Calculated properties

At the PET-MAD-S 1.6 (machine-learned potential) level, Ag2TiCl6 (R-3) shows a shear modulus (Hill average) of 7.56 GPa, a Young's modulus (Hill average) of 19.77 GPa, an elastic constant C11 of 25.70 GPa, an elastic constant C12 of 13.40 GPa, an elastic constant C13 of 10.18 GPa and an elastic constant C33 of 35.74 GPa.
At the PET-MAD-S 1.6 (machine-learned potential) level, rhombohedral Bi2Ru3Ti2 (R3m) shows a shear modulus (Hill average) of 66.28 GPa, a Young's modulus (Hill average) of 175.8 GPa, an elastic constant C11 of 264.1 GPa, an elastic constant C12 of 127.5 GPa, an elastic constant C13 of 120.9 GPa and an elastic constant C33 of 247.7 GPa.
According to DFT (PBEsol), orthorhombic AuTaTi2 (Ama2) has a shear modulus (Hill average) of 95.04 GPa, a Young's modulus (Hill average) of 242.0 GPa, a Poisson's ratio (Hill average) of 0.273, a longitudinal speed of sound in a polycrystal of 5.042 km/s, a transverse speed of sound in a polycrystal of 2.818 km/s and an elastic Debye temperature of 367.4 K.
According to SevenNet-l3i5 (machine-learned potential), K2Na2ThS4 (C2/m) has a shear modulus (Hill average) of 12.61 GPa, a Young's modulus (Hill average) of 31.92 GPa, a Poisson's ratio (Hill average) of 0.266, a longitudinal speed of sound in a polycrystal of 3.675 km/s, a transverse speed of sound in a polycrystal of 2.075 km/s and an elastic Debye temperature of 219.9 K.